Simulation summary

r²SCAN gives intermetallic BaLaPd₂ (space group P2₁/m, no. 11) a V/N of 28 A^3/atom.
r²SCAN predicts that a (101)-oriented surface of SnO(SO₄) (space group P-1, no. 2) has a γ_surf of 0.4 J/m².
r²SCAN predicts that Mg₂AsN₃ (space group Cmc2₁, no. 36) has a density ρ of 3.83 g cm⁻³, a decomposition energy (negative if stable) of -139 meV/atom and a cohesive energy per atom of 4.10 eV atom⁻¹.
r²SCAN gives a (210)-oriented surface of nickel zinc arsenide NiZnAs (space group P-43m, no. 215) (spin-unpolarized) a γ_surf of 0.9 J/m².